Computed values

r2SCAN meta-GGA gives Na3Bi2NpS6 (C2/m, No. 12) a volume of 24.0 Å³ per atom. r2SCAN meta-GGA predicts that Na2Ho2B2TeO10 (P2_1/c, No. 14) has a bulk modulus of 111 GPa. r2SCAN meta-GGA gives CrCoIr3 (P-1, No. 2) a calculated band gap of 0.00 eV. In the lab, GaTeI (phase not stated) shows a density of 4.75 g/cm³. r2SCAN+rVV10 predicts that GaTeI (P2_1/c, No. 14) has an energy above hull of 0.0 meV/atom, a cohesive energy of 2.82 eV/atom, a density of 5.12 g/cm³ and a formation energy with spin-orbit coupling of -0.480 eV/atom. r2SCAN+rVV10 predicts that 6H-cadmium iodide (P3m1, No. 156) has an elastic constant (C11) of 45.3 GPa, an elastic constant (C12) of 17.4 GPa, an elastic constant (C13) of 8.5 GPa, an elastic constant (C33) of 22.5 GPa, an elastic constant (C44) of 5.7 GPa and an elastic constant (C14) of 0.3 GPa. r2SCAN meta-GGA gives La2RhZn16 (R3m, No. 160) an electrons per atom (filled shells, Zn 3d) of 10 and a band centre from the Fermi level (filled shells, Zn 3d) of -7.58 eV. r2SCAN meta-GGA gives zinc molybdate (C2/m, No. 12) a hydrostatic bulk modulus of 104 GPa. r2SCAN meta-GGA gives Pd6Zn2P (P-62m, No. 189) a unscreened plasma energy of free electrons of 4.46 eV, a least unscreened plasma energy over polarisations of 4.20 eV, a lowest plasmon of 14.99 eV, a plasmonic quality −ε1/ε2 at 633 nm of 0.32, a sunlight absorbed by an opaque piece of 37 % and a daylight through a 10 nm film of 32 %.